The reaction GeCl4(g) → GeCl3* + Cl* (dissociative adsorption) at two bonded surface atoms (bare Si and bare Si) on otherwise H-covered Si(110) (1.25 nm² cell) was studied in HSE06-D3(BJ)//r2SCAN+rVV10 with a ωB97M-V cluster correction (remark: r2SCAN+rVV10 missed its lab check on barriers), where its activation barrier (from the adsorbed state) equals 0.18 eV, its transition-state energy (relative to the separated reactants) equals -0.33 eV, its reverse barrier equals 2.78 eV and its overall barrier (largest rise from any state to a later one) equals 0.18 eV.
Within r2SCAN+rVV10, the reaction O-H* + Zr(NMe2)4 → O-Zr(NMe2)3* + HNMe2 (first ligand exchange) on hydroxylated α-cristobalite SiO2(101) with 4.9 single silanols per nm² (surface supercell of 1.63 nm²) (remark: this method missed its lab check on barriers; no saddle was found; the barrier from the intact adsorbed state is unknown) is found to have an activation barrier (from the start of the path) of 0.00 eV and an overall barrier (largest rise from any state to a later one, desorption included) of 0.94 eV.